Computed values

We ran ωB97M-V without VV10//ωB97X-D3(BJ) on gaseous MoO2Cl2 (name: dichlorodioxomolybdenum) (remark: not checked against measurements) and found that its mean static electronic polarizability volume α′ is 10.6 Å3.
We ran LAK on r2SCAN+rVV10 geometries on 2H-MoSe2 (space group P63/mmc) with As replacing 1% of the Se atoms (3.2×10²⁰ cm⁻³) (periodically doped bulk layered solid, neutral dopants, cell held at the pristine r2SCAN+rVV10 size and shape, no spin-orbit interaction) (remark: not checked against measurements) and found that its Fermi level depth below the valence band maximum (undoped host, rigid-band approximation, same hole concentration) is 0.182 eV and its g(E_F) of the undoped host in the rigid-band model at equal hole concentration is 2.7e+21 per eV per cm³.
We ran scalar-relativistic ωB97M-V on a free pair of neutral niobium and rhenium atoms (lowest-lying state found, measured from the free-atom dissociation limit) (remark: not checked against measurements) and found that its interaction energy ΔE_int at 0.8 Å is 622.0 eV, its interaction energy ΔE_int at 0.9 Å is 367.6 eV and its interaction energy ΔE_int at 1 Å is 218.1 eV.
When a free pair of neutral manganese and cobalt atoms (lowest-lying state found, measured from the free-atom dissociation limit) is calculated with scalar-relativistic CCSD(T) (remark: not checked against measurements), the interaction energy ΔE_int at 0.25 Å is 7366.4 eV, the interaction energy ΔE_int at 0.3 Å is 4736.8 eV, the interaction energy ΔE_int at 0.35 Å is 3217.4 eV, the interaction energy ΔE_int at 0.4 Å is 2284.4 eV, the interaction energy ΔE_int at 0.45 Å is 1600.0 eV and the interaction energy ΔE_int at 0.5 Å is 1112.1 eV.
When layered hexagonal (held flat) Al0.75Sc0.25N with Ga on 8.33% of the cation sites (stress-free, one quasi-random Al32Sc12Ga4N48 cell) is calculated with GGA-PBEsol, the lattice parameter a is 3.404 Å and the lattice parameter c is 4.273 Å.
We ran r2SCAN+rVV10 on FeCp2 adsorbed on hydroxylated α-Al2O3(0001), with 15.3 bridging OH per nm² (coverage 0.73 per nm², intact) and found that its deformation energy of the substrate is 0.02 eV, its adsorbate deformation energy is 0.02 eV, its interaction energy of the deformed adsorbate and surface is -0.76 eV and its ΔE_c,nl on adsorption (nonlocal dispersion term) is -0.42 eV.
We ran r2SCAN on r2SCAN+rVV10 geometries on 2H-WSe2 (P63/mmc) with V on 3.12% of the W sites (5.0×10²⁰ cm⁻³) (bulk layered crystal, periodic array of neutral dopants, at the undoped r2SCAN+rVV10 lattice, no spin-orbit coupling) (remark: not checked against measurements; the sampled k-points may miss some valleys) and found that its valence band maximum relative to the Fermi level in the undoped crystal with the same hole density and a uniform neutralising background is 0.257 eV.
When Cl-atom loss on electron ionization of gaseous GeClI2 (products: GeI2⁺ + Cl + 2 e⁻) is calculated with r2SCAN-D4//ωB97X-D3(BJ) (remark: not checked against measurements), the 0 K thermochemical threshold energy is 11.19 eV.
We ran PBEsol on r2SCAN geometries on the hexagonal stacking band of 4 layers on (111) in aluminum monophosphide (F-43m, #216) (both boundaries taken together) and found that its −eΔφ across the fault, going toward the cation face (φ = electrostatic potential) is 0.130 eV.
We ran LAK on r2SCAN geometries on an O atom (bonded to 4 Zn; to 5 Zn without the defect; 3.42 Å from the defect) at an O vacancy (charge 0; the missing O was bonded to 1 Ga and 2 Zn; nearest metals Ga at 1.6 Å, Zn at 1.6 Å, Zn at 1.7 Å, Zn at 3.2 Å and Ga at 3.3 Å) in amorphous gallium-zinc oxide (1:5 Ga:Zn) (remark: such values missed their lab check; a learned potential made the glass) and found that its nuclear quadrupole coupling constant C_Q of ¹⁷O is -1.80 MHz.
When the reaction [C5H9O2]* + Ru(EtCp)2 → EtCp* + [C5H9O2]Ru(EtCp)* (Ru(EtCp)2 = bis(ethylcyclopentadienyl)ruthenium) at a full inhibitor layer of pivalic acid (bound by tBuCOOH → C5H9O2* + ½ H2; 3.9 per nm²), less one molecule per cell, on bare TiN(100) slab (cell footprint 1.78 nm², gas pressure set to 10 Pa) is calculated with transition-state theory on rev-vdW-DF2//r2SCAN+rVV10 (remark: not checked against measurements; a lower path may exist; a structure isn't fully relaxed; from a constrained structure, not a true saddle; its electronic state is in doubt; with estimated vibrations), the E_a(from adsorbed state, 250 °C) in the Arrhenius rate law is 7.45 eV and the log10 of the surface reaction rate constant relative to the adsorbed state, k in s⁻¹, T = 250 °C is -58.3.
We ran transition-state theory on optB88-vdW//r2SCAN+rVV10 on the reaction Mo(C6H6)2 → C12H11Mo* + H* (by C-H scission) at a full inhibitor layer of aniline (bound by aniline → C6H6N* + ½ H2; 2.6 per nm²) on pristine Mo(110) (cell footprint 1.54 nm², gas pressure set to 10 Pa) (remark: not checked against measurements; a structure isn't fully relaxed; an unconfirmed saddle; assumes that the H is carried off; the inhibitors move aside, over an unknown barrier; with estimated vibrations) and found that its log10 of the net turnover frequency in s⁻¹ at 150 °C, neglecting competing reactions is -10.7, its log10 of the net turnover frequency in s⁻¹ at 250 °C, neglecting competing reactions is -8.9 and its log10 of the net turnover frequency in s⁻¹ at 350 °C, neglecting competing reactions is -7.5.
When the gas-phase dissociative electron attachment e⁻ + AlMe2I → AlMe2 + I⁻ is calculated with CCSD(T)//ωB97X-D3(BJ) (remark: not checked against measurements), the 0 K thermochemical threshold energy is 0.80 eV.
We ran r²SCAN on S substituting for Si at the coincidence interface of Pnma NiSi(010) with Ta-terminated WC-type TaN(0001) (one solute atom per 1.42 nm², matched at 5:19 surface cells, rotated by 7.4°, TaN strained by 3.5% and -3%) (remark: not checked against measurements; an idealized interface, with no sites tried inside the TaN) and found that its segregation energy at the most stable site, relative to a substitutional site in bulk NiSi (negative = favorable segregation) is -0.84 eV.
We ran r2SCAN + spin-orbit coupling on Lu3Ru2Ge3 (Cmcm) (r2SCAN structure, axes a < b < c) and found that its areal ballistic conductance for transport normal to the (111) plane is 0.283 ×10¹⁵ S/m².
When the reaction Ru(Me-amd)2* + O* → Ru(CH3NC(CH3)NCH2)(Me-amd)* + OH* on Ru(0001) (Me-amd: N,N'-dimethylacetamidinate) is calculated with rev-vdW-DF2 (remark: this method puts whole depositions too far uphill), the surface reaction energy ΔE, each adsorbate in its own cell is 0.30 eV.